When Pt$_5$Ga in Cmmm is calculated with DFT (r2SCAN), the Im ε$_{inter}$ at ħω = 3 eV is 13 and the Im ε$_{inter}$ at ħω = 5 eV is 6.0.